Calculated properties

Within r²SCAN+U, the (01-12) surface of 1:2 ordered perovskite barium cobalt niobate (terminated by a half-occupied layer of O, with BaNbO beneath) is found to have a specific surface energy of 0.94 J/m2.
The (110) surface of rock-salt ScSe (space group Fm-3m) (ending in half a plane of ScSe over ScSe) was studied in r2SCAN, where its specific surface energy equals 0.73 J/m2.